Relaxed structures from a DFT study of Mo substituting for Rh at the coincidence interface of RhAl(110) with O-terminated α-quartz SiO2(0001)

They can include metastable forms and reference structures, such as a clean host or a free molecule. Learned potentials proposed many of the starting structures, and made any amorphous part.

A periodic cell (Al61MoO72Rh60Si30, net moment 1.5 μB), relaxed in r2SCAN with the first 38 atoms held:
224
Lattice="0 8.4245 0 -14.8926 0 0 0.5693 0.2004 23.4122" pbc="T T T"
Al -10.177 3.389 0.026
Al -4.3 7.672 0.021
Rh -2.67 1.131 0.125
Al -13.15 7.569 0.123
Rh -14.691 1.071 0.217
Rh -8.863 1.084 0.192
Rh -11.723 1.167 0.22
Rh -5.828 1.233 0.186
Rh -11.788 5.259 0.218
Rh -14.634 5.407 0.199
Rh -8.808 5.444 0.193
Rh -5.75 5.397 0.224
Rh -2.781 5.425 0.198
Si -7.641 7.001 20.704
Si -2.621 7.114 20.727
Si -10.2 2.523 20.787
Si -0.187 2.791 20.788
Si -5.125 2.963 20.756
Si -12.622 6.789 20.821
O -1.437 8.027 21.31
O -3.936 3.695 21.536
O -11.61 2.44 21.59
O -14.025 6.661 21.62
O -8.972 6.839 21.62
O -6.437 7.47 21.654
O -1.427 2.673 21.831
O -6.325 2.757 21.832
O -9.073 2.814 21.922
O -14.063 3.468 21.922
O -3.625 6.866 21.979
O -11.574 7.216 22.04
Al -0.347 7.653 22.608
Al -12.498 3.417 22.828
Al -9.851 7.687 22.899
Al -3.614 3.521 23.243
Al -6.742 3.625 23.315
Al -0.682 3.595 23.274
Al -6.664 7.776 23.361
Al -1.288 1.24 2.145
Al -7.279 1.262 2.136
Al -4.256 1.27 2.081
Rh -2.769 3.341 2.111
Rh -14.692 3.366 2.131
Al -7.255 5.486 2.128
Al -1.296 5.473 2.116
Al -13.205 1.261 2.172
Al -10.227 1.251 2.175
Rh -11.709 3.348 2.186
Rh -8.72 3.378 2.159
Rh -5.76 3.373 2.155
Al -13.2 5.452 2.195
Al -10.233 5.48 2.167
Al -4.263 5.47 2.152
Rh -14.704 7.543 2.192
Rh -11.684 7.567 2.186
Rh -8.732 7.583 2.186
Rh -5.759 7.598 2.159
Rh -2.79 7.597 2.163
Rh -2.785 1.277 4.246
Al -13.206 3.364 4.224
Al -10.225 3.374 4.223
Al -7.235 3.378 4.226
Al -4.271 3.367 4.191
Al -1.281 3.366 4.188
Rh -2.779 5.466 4.24
Al -13.203 7.575 4.217
Al -10.203 7.583 4.25
Al -7.256 7.591 4.22
Al -4.263 7.591 4.203
Al -1.297 7.573 4.227
Rh -14.691 1.255 4.254
Rh -11.706 1.265 4.285
Rh -8.732 1.288 4.28
Rh -5.759 1.273 4.252
Rh -14.697 5.472 4.276
Rh -11.707 5.481 4.284
Rh -8.727 5.481 4.277
Rh -5.762 5.493 4.262
Al -1.294 1.265 6.341
Rh -14.691 3.357 6.327
Rh -11.697 3.385 6.334
Rh -8.732 3.39 6.345
Rh -5.764 3.385 6.337
Rh -2.8 3.374 6.291
Rh -14.683 7.599 6.345
Rh -11.705 7.589 6.336
Rh -5.77 7.597 6.334
Rh -2.8 7.583 6.298
Al -13.191 1.267 6.369
Al -10.211 1.276 6.403
Al -7.241 1.274 6.389
Al -4.289 1.269 6.362
Al -13.202 5.48 6.379
Al -10.211 5.485 6.388
Al -7.243 5.493 6.394
Al -4.28 5.483 6.353
Al -1.295 5.475 6.358
Rh -8.723 7.601 6.352
Rh -2.777 1.233 8.357
Rh -11.713 1.277 8.428
Al -13.176 3.399 8.412
Al -7.257 3.384 8.441
Al -4.288 3.362 8.43
Al -1.338 3.409 8.375
Rh -14.681 5.474 8.423
Rh -8.724 5.508 8.448
Rh -2.815 5.481 8.371
Al -1.305 7.512 8.407
Al -10.229 7.604 8.441
Al -4.322 7.591 8.446
Rh -8.722 1.271 8.46
Rh -5.758 1.265 8.462
Al -10.213 3.371 8.481
Rh -11.69 5.47 8.458
Rh -5.759 5.5 8.471
Al -13.169 7.544 8.46
Al -7.221 7.607 8.52
Mo 0.15 1.25 8.646
Rh 0.152 3.42 10.335
Rh -11.768 3.261 10.41
Rh -8.717 3.34 10.399
Rh -5.757 3.303 10.423
Rh -2.828 3.452 10.362
Rh -8.781 7.539 10.407
Rh -2.745 7.477 10.369
Rh -11.725 7.568 10.406
Rh 0.192 7.462 10.457
Rh -5.702 7.604 10.557
Al -4.09 1.228 10.681
Al -10.241 1.318 10.708
Rh -1.308 1.276 10.671
Al -13.163 5.462 10.733
Al -7.261 5.571 10.66
Al -1.346 5.408 10.784
Al -10.179 5.461 10.77
Al -13.215 1.231 10.92
Al -7.187 1.265 10.931
Al -4.267 5.524 10.89
O -9.834 0.298 12.128
O -12.639 4.492 12.168
O -7.072 4.629 12.175
O -4.05 1.401 12.536
O -10.377 5.661 12.509
O -13.415 1.486 12.614
Al -3.994 3.239 12.649
Al -1.716 7.457 12.576
O -7.582 1.445 12.653
O -4.583 5.087 12.694
O -1.385 5.618 12.662
O -5.474 7.613 12.791
Si -8.762 0.578 13.335
Si -11.485 4.802 13.299
O -0.231 7.966 13.254
Si -6.056 4.796 13.407
Si -4.487 0.166 13.518
O -2.539 3.365 13.546
Si -13.963 0.531 13.766
O -10.747 3.485 13.896
Si -1.596 4.582 13.923
O -8.159 7.626 13.933
O -5.443 3.314 13.979
O -2.997 7.794 13.978
O -12.714 8.081 14.325
O -0.207 3.975 14.476
O -9.555 1.276 14.566
O -12.213 5.51 14.557
O -6.781 5.496 14.656
O -4.914 0.927 14.893
O 0.308 1.386 14.988
Si -10.298 2.579 15.149
O -2.274 5.504 15.078
Si -7.706 6.75 15.191
Si -12.634 6.842 15.347
Si -5.349 2.403 15.382
Si -2.763 6.976 15.46
Si -0.156 2.79 15.588
O -11.623 2.232 16.013
O -6.799 2.399 16.025
O -9.044 6.321 16.002
O -14.08 6.678 16.057
O -4.195 6.932 16.144
O -1.624 2.612 16.23
O -9.255 3.294 16.175
O -6.761 7.531 16.246
O -4.235 3.063 16.338
O -1.633 7.677 16.362
O -11.539 7.131 16.488
O -14.003 3.227 16.725
Si -7.913 3.013 17.027
Si -10.066 6.953 17.094
Si -0.263 7.214 17.127
Si -5.427 7.331 17.125
Si -12.52 2.842 17.207
Si -2.857 2.94 17.201
O -7.392 4.406 17.637
O -9.593 8.415 17.584
O -11.889 4.204 17.786
O -5.131 0.311 17.861
O -2.573 4.319 17.994
O 0.281 8.492 17.952
O -0.556 6.001 18.143
O -5.554 6.14 18.197
O -2.983 1.744 18.27
O -8.107 1.987 18.254
O -12.602 1.741 18.386
O -10.139 6.017 18.418
Si -8.854 0.686 18.836
Si -6.461 4.968 18.834
Si -4.042 0.754 18.979
Si -11.079 4.855 19.012
Si -1.44 4.939 18.971
Si -13.612 0.687 19.058
O -5.544 3.785 19.42
O -0.472 3.769 19.543
O -3.295 7.838 19.455
O -7.822 8.076 19.5
O -10.177 3.744 19.731
O -12.71 7.949 19.717
O -9.902 1.148 19.988
O -7.356 5.558 20.03
O -12.13 5.434 20.114
O 0.434 1.425 20.222
O -4.72 1.477 20.236
O -2.112 5.667 20.228

A periodic cell (Al61MoO72Rh60Si30, net moment 2.5 μB), relaxed in r2SCAN with the first 38 atoms held:
224
Lattice="0 8.4245 0 -14.8926 0 0 0.5693 0.2004 23.4122" pbc="T T T"
Al -10.177 3.389 0.026
Al -4.3 7.672 0.021
Rh -2.67 1.131 0.125
Al -13.15 7.569 0.123
Rh -14.691 1.071 0.217
Rh -8.863 1.084 0.192
Rh -11.723 1.167 0.22
Rh -5.828 1.233 0.186
Rh -11.788 5.259 0.218
Rh -14.634 5.407 0.199
Rh -8.808 5.444 0.193
Rh -5.75 5.397 0.224
Rh -2.781 5.425 0.198
Si -7.641 7.001 20.704
Si -2.621 7.114 20.727
Si -10.2 2.523 20.787
Si -0.187 2.791 20.788
Si -5.125 2.963 20.756
Si -12.622 6.789 20.821
O -1.437 8.027 21.31
O -3.936 3.695 21.536
O -11.61 2.44 21.59
O -14.025 6.661 21.62
O -8.972 6.839 21.62
O -6.437 7.47 21.654
O -1.427 2.673 21.831
O -6.325 2.757 21.832
O -9.073 2.814 21.922
O -14.063 3.468 21.922
O -3.625 6.866 21.979
O -11.574 7.216 22.04
Al -0.347 7.653 22.608
Al -12.498 3.417 22.828
Al -9.851 7.687 22.899
Al -3.614 3.521 23.243
Al -6.742 3.625 23.315
Al -0.682 3.595 23.274
Al -6.664 7.776 23.361
Al -1.288 1.238 2.142
Al -7.278 1.258 2.136
Al -4.257 1.267 2.082
Rh -2.77 3.338 2.109
Rh -14.693 3.363 2.127
Al -7.255 5.481 2.13
Al -1.297 5.469 2.116
Al -10.227 1.248 2.175
Al -13.204 1.259 2.169
Rh -11.709 3.345 2.185
Rh -8.719 3.373 2.159
Rh -5.758 3.369 2.156
Al -13.2 5.448 2.193
Al -10.232 5.475 2.169
Al -4.264 5.466 2.153
Rh -14.706 7.54 2.188
Rh -11.684 7.565 2.183
Rh -8.732 7.577 2.185
Rh -5.758 7.594 2.161
Rh -2.79 7.594 2.162
Rh -2.781 1.273 4.246
Al -13.206 3.358 4.214
Al -10.225 3.366 4.226
Al -7.236 3.37 4.228
Al -4.266 3.362 4.191
Al -1.283 3.362 4.181
Rh -2.779 5.46 4.241
Al -13.204 7.571 4.206
Al -7.258 7.584 4.223
Al -4.257 7.585 4.204
Al -1.301 7.568 4.219
Rh -14.693 1.252 4.252
Rh -11.71 1.26 4.285
Rh -8.732 1.278 4.277
Rh -5.756 1.264 4.253
Rh -14.699 5.466 4.271
Rh -11.711 5.476 4.282
Rh -8.727 5.472 4.277
Rh -5.757 5.487 4.266
Al -10.203 7.578 4.253
Al -1.291 1.253 6.35
Rh -14.694 3.366 6.31
Rh -11.722 3.371 6.331
Rh -5.746 3.373 6.331
Rh -2.78 3.366 6.298
Rh -14.69 7.576 6.319
Rh -11.73 7.589 6.332
Rh -5.754 7.589 6.328
Rh -2.783 7.576 6.306
Al -13.208 1.258 6.368
Al -10.212 1.266 6.389
Al -7.244 1.263 6.382
Al -4.269 1.261 6.356
Rh -8.734 3.381 6.353
Al -13.205 5.474 6.387
Al -10.225 5.477 6.379
Al -7.24 5.481 6.391
Al -4.266 5.475 6.37
Al -1.298 5.472 6.366
Rh -8.726 7.583 6.362
Rh -14.678 1.244 8.424
Rh -2.772 1.229 8.385
Rh -11.734 1.275 8.437
Al -7.203 3.316 8.423
Al -1.29 3.338 8.379
Al -13.222 3.382 8.432
Al -4.262 3.376 8.425
Rh -11.713 5.466 8.446
Rh -2.785 5.475 8.393
Rh 0.194 5.479 8.426
Al -10.297 7.642 8.418
Al -4.302 7.563 8.434
Al -1.244 7.589 8.43
Rh -8.725 1.257 8.475
Rh -5.73 1.254 8.457
Al -10.275 3.312 8.457
Rh -5.761 5.496 8.473
Al -13.229 7.563 8.469
Al -7.172 7.639 8.503
Mo -8.748 5.488 8.628
Rh 0.119 3.402 10.344
Rh -11.772 3.285 10.413
Rh -5.729 3.317 10.413
Rh -8.731 3.378 10.366
Rh -2.802 3.429 10.366
Rh -11.759 7.528 10.392
Rh -8.771 7.53 10.367
Rh -2.741 7.475 10.36
Rh 0.178 7.441 10.496
Rh -5.678 7.601 10.562
Al -13.304 1.237 10.719
Al -4.074 1.231 10.703
Al -10.281 1.296 10.675
Rh -1.35 1.251 10.683
Al -13.217 5.436 10.784
Al -1.325 5.392 10.838
Al -7.188 5.583 10.783
Al -7.165 1.261 10.859
Al -10.236 5.486 10.912
Al -4.234 5.509 10.896
O -9.859 0.325 12.116
O -12.635 4.489 12.209
O -7.073 4.66 12.284
O -13.365 1.465 12.449
O -4.083 1.426 12.554
O -7.605 1.47 12.567
O -10.387 5.682 12.641
Al -1.77 7.454 12.572
Al -3.966 3.256 12.667
O -4.556 5.092 12.716
O -1.423 5.638 12.715
O -5.458 7.612 12.805
O -0.207 8.004 13.029
Si -8.758 0.595 13.296
Si -11.514 4.797 13.368
Si -4.495 0.184 13.535
Si -6.017 4.827 13.471
Si -13.944 0.546 13.618
O -2.534 3.363 13.603
O -10.791 3.468 13.943
O -8.123 7.657 13.907
O -5.417 3.338 14.023
Si -1.614 4.599 13.971
O -2.99 7.818 13.995
O -12.744 8.069 14.24
O -0.213 4.014 14.514
O -9.511 1.292 14.552
O -12.268 5.497 14.612
O -6.728 5.549 14.718
O 0.281 1.401 14.818
O -4.921 0.934 14.912
O -2.298 5.518 15.123
Si -10.28 2.561 15.168
Si -7.701 6.794 15.191
Si -12.662 6.879 15.325
Si -5.333 2.413 15.411
Si -0.153 2.758 15.544
Si -2.785 6.995 15.484
O -9.059 6.36 15.97
O -14.11 6.747 16.034
O -11.578 2.167 16.052
O -6.784 2.413 16.05
O -4.228 6.956 16.141
O -1.602 2.554 16.225
O -9.244 3.298 16.184
O -6.792 7.586 16.274
O -4.208 3.052 16.366
O -11.553 7.198 16.446
O -1.661 7.701 16.389
O -13.981 3.127 16.685
Si -7.908 3.019 17.044
Si -10.087 6.976 17.068
Si -0.277 7.244 17.135
Si -5.45 7.359 17.136
Si -12.502 2.803 17.21
Si -2.82 2.92 17.206
O -9.603 8.423 17.588
O -7.398 4.416 17.651
O -11.913 4.191 17.775
O -5.124 0.334 17.867
O -2.524 4.311 17.974
O 0.273 8.522 17.953
O -0.536 6.017 18.145
O -5.569 6.161 18.201
O -2.954 1.742 18.295
O -8.106 1.988 18.264
O -12.588 1.74 18.42
O -10.173 6.012 18.372
Si -8.856 0.685 18.839
Si -6.459 4.975 18.841
Si -4.031 0.759 18.987
Si -11.094 4.849 18.995
Si -1.417 4.946 18.968
Si -13.614 0.69 19.07
O -5.537 3.792 19.42
O -0.45 3.776 19.544
O -3.298 7.834 19.455
O -7.824 8.069 19.494
O -10.188 3.741 19.72
O -12.718 7.942 19.713
O -9.9 1.145 19.995
O -7.355 5.554 20.041
O -12.131 5.436 20.106
O 0.428 1.419 20.234
O -4.716 1.478 20.241
O -2.109 5.669 20.216

A slab (Al61MoO72Rh60Si30, net moment 3.8 μB), relaxed in r2SCAN with the first 38 atoms held:
224
Lattice="0 8.4245 0 -14.8926 0 0 0 0 36.87" pbc="T T F"
Si -5.125 2.963 15.341
Si -7.641 7.001 15.289
Si -2.621 7.114 15.312
Si -10.2 2.523 15.372
Si -0.187 2.791 15.373
Si -12.622 6.789 15.406
O -1.437 8.027 15.895
O -3.936 3.695 16.121
O -11.61 2.44 16.175
O -14.025 6.661 16.205
O -8.972 6.839 16.205
O -6.437 7.47 16.239
O -1.427 2.673 16.416
O -6.325 2.757 16.416
O -9.073 2.814 16.507
O -14.063 3.468 16.507
O -3.625 6.866 16.564
O -11.574 7.216 16.624
Al -0.347 7.653 17.193
Al -12.498 3.417 17.413
Al -9.851 7.687 17.483
Al -3.614 3.521 17.828
Al -6.742 3.625 17.899
Al -0.682 3.595 17.859
Al -6.664 7.776 17.946
Al -9.608 3.59 18.023
Al -3.731 7.873 18.018
Rh -2.101 1.332 18.122
Al -12.581 7.77 18.12
Rh -14.122 1.272 18.214
Rh -8.294 1.284 18.189
Rh -11.154 1.368 18.217
Rh -5.258 1.433 18.183
Rh -11.219 5.459 18.215
Rh -14.065 5.607 18.196
Rh -8.239 5.644 18.19
Rh -5.18 5.597 18.221
Rh -2.212 5.625 18.195
O -2.749 1.037 6.5
O -8.439 1.5 6.645
O -6.136 5.408 6.628
O -11.153 5.582 6.606
O -4.102 1.059 6.682
O -13.623 1.513 6.815
O -1.943 4.702 6.778
O -10.153 6.41 7.567
O -5.232 6.353 7.575
O -12.613 2.353 7.749
O -7.537 2.225 7.77
Si -8.526 0.997 8.18
Si -3.429 1.28 8.244
Si -6.109 5.149 8.223
Si -11.075 5.219 8.18
Si -2.044 4.265 8.332
Si -13.467 1.124 8.382
O -2.779 2.787 8.406
O -10.401 3.881 8.716
O -7.963 8.016 8.658
O -12.765 8.185 8.82
O -2.747 8.322 8.807
O -5.371 3.909 8.883
O -9.788 1.351 9.119
O -0.624 3.974 9.096
O -2.642 5.586 9.11
O -4.755 1.387 9.22
O -7.346 5.526 9.182
O -12.264 5.624 9.189
O -14.659 1.446 9.414
Si -10.3 2.715 9.815
Si -7.878 6.906 9.822
Si -2.874 7.042 9.807
Si -12.751 6.986 9.907
Si -5.293 2.706 9.957
Si -0.334 2.789 10.14
O -11.738 2.402 10.497
O -9.326 6.581 10.476
O -14.213 6.782 10.521
O -4.343 6.966 10.496
O -6.757 2.419 10.594
O -1.681 2.393 10.93
O -9.271 3.175 10.969
O -1.808 7.322 11.014
O -6.887 7.452 10.974
O -4.26 3.161 11.122
O -11.749 7.338 11.129
O -14.118 3.273 11.211
Si -5.421 7.315 11.644
Si -12.655 2.884 11.743
Si -7.829 2.985 11.664
Si -10.259 7.104 11.69
Si -0.36 7.159 11.69
Si -2.863 2.931 11.886
O -9.689 0.086 12.223
O -7.354 4.411 12.238
O -5.077 0.289 12.391
O -12.022 4.199 12.415
O -14.748 0.05 12.514
O -2.445 4.347 12.542
O -12.723 1.697 12.84
O -0.383 5.971 12.783
O -5.463 6.132 12.751
O -7.978 1.952 12.901
O -10.267 6.045 12.926
O -3.006 1.811 13.031
Si -8.834 0.705 13.44
Si -6.4 4.995 13.406
Si -13.698 0.651 13.589
Si -4.081 0.746 13.585
Si -11.129 4.848 13.581
Si -1.36 4.96 13.559
O -5.506 3.807 14.017
O -0.426 3.776 14.144
O -3.324 7.839 14.069
O -7.843 8.046 14.074
O -10.203 3.737 14.289
O -12.768 7.931 14.273
O -9.878 1.15 14.602
O -7.311 5.573 14.606
O -12.121 5.423 14.739
O -14.468 1.421 14.796
O -4.811 1.446 14.835
O -2.077 5.683 14.8
Al -0.719 1.443 20.142
Al -6.707 1.459 20.128
Al -3.683 1.471 20.08
Rh -2.199 3.543 20.122
Rh -14.128 3.569 20.137
Al -6.682 5.682 20.122
Al -3.689 5.668 20.149
Al -0.729 5.674 20.115
Al -9.66 1.449 20.166
Al -12.64 1.462 20.166
Rh -11.143 3.545 20.183
Rh -8.149 3.574 20.156
Rh -5.184 3.57 20.157
Al -12.634 5.651 20.189
Al -9.667 5.677 20.158
Rh -14.136 7.743 20.194
Rh -11.119 7.767 20.183
Rh -8.163 7.778 20.183
Rh -5.185 7.797 20.16
Rh -2.221 7.801 20.176
Rh -5.183 1.466 22.25
Al -12.637 3.563 22.224
Al -9.662 3.569 22.221
Al -6.66 3.573 22.222
Al -3.695 3.568 22.207
Al -0.712 3.568 22.201
Al -12.635 7.775 22.218
Al -9.639 7.778 22.242
Al -6.685 7.786 22.217
Al -3.688 7.791 22.215
Al -0.728 7.777 22.233
Rh -14.125 1.459 22.261
Rh -11.142 1.459 22.281
Rh -8.166 1.481 22.267
Rh -2.209 1.483 22.269
Rh -14.131 5.672 22.279
Rh -11.141 5.676 22.276
Rh -8.16 5.671 22.268
Rh -5.185 5.691 22.259
Rh -2.206 5.668 22.259
Al -6.672 1.473 24.346
Al -3.705 1.476 24.349
Rh -14.118 3.571 24.346
Rh -11.141 3.577 24.348
Rh -8.169 3.576 24.343
Rh -5.187 3.581 24.336
Al -3.698 5.68 24.35
Rh -14.12 7.793 24.346
Rh -11.139 7.784 24.347
Rh -8.162 7.794 24.346
Rh -5.192 7.789 24.348
Al -12.627 1.467 24.355
Al -9.655 1.47 24.363
Al -0.718 1.469 24.357
Rh -2.207 3.582 24.355
Al -12.633 5.68 24.357
Al -9.649 5.679 24.361
Al -6.681 5.682 24.351
Al -0.717 5.683 24.366
Rh -2.214 7.791 24.352
Rh -14.127 1.455 26.443
Rh -11.142 1.469 26.421
Rh -8.166 1.469 26.415
Rh -5.195 1.502 26.422
Rh -2.195 1.478 26.444
Rh -14.106 5.701 26.428
Rh -11.139 5.679 26.419
Rh -8.167 5.684 26.418
Rh -5.199 5.653 26.419
Rh -2.217 5.682 26.441
Al -12.619 3.575 26.47
Al -9.652 3.575 26.487
Al -6.709 3.577 26.465
Al -3.706 3.576 26.477
Al -0.694 3.578 26.464
Al -12.604 7.79 26.466
Al -9.656 7.786 26.483
Al -6.682 7.789 26.478
Al -3.728 7.793 26.456
Al -0.712 7.793 26.48
Rh -14.099 3.597 28.468
Rh -11.148 3.564 28.476
Rh -8.158 3.573 28.482
Rh -2.226 3.616 28.54
Rh -14.097 7.731 28.521
Rh -2.203 7.74 28.512
Rh -11.145 7.783 28.48
Rh -8.171 7.785 28.474
Rh -5.207 7.791 28.458
Al -3.69 1.395 28.557
Al -9.649 1.466 28.63
Rh -5.2 3.565 28.55
Al -0.687 5.631 28.598
Al -9.657 5.673 28.636
Al -3.76 5.745 28.577
Al -12.63 1.465 28.667
Al -6.704 1.456 28.656
Mo -0.664 1.512 28.745
Al -12.577 5.662 28.686
Al -6.695 5.691 28.66
Al -3.707 3.569 30.385
Al -0.713 7.86 30.421
